We ran r2SCAN on Hf₂TiMnAl₃ in P6mm, hexagonal (uniaxial strain ∥ [112̄0]: +1%) (remark: doubtful) and found that its net magnetic moment is 0.3 μB/atom.